First-principles data

V$_6$GaSn (space group No. 200), ferromagnetic (111) planes stacked antiferromagnetically by SCAN → magnetic moment per atom 0.31 μB/atom
Co$_3$Pd (space group No. 187) by PBE → magnetic moment per atom 1.37 μB/atom